Computed values

Compound & Space group & Functional & Average volume per atom [A^3/atom] \\
\hline
LiAgGa2Te4 & I-42m & BEEF-vdW & 31.6 \\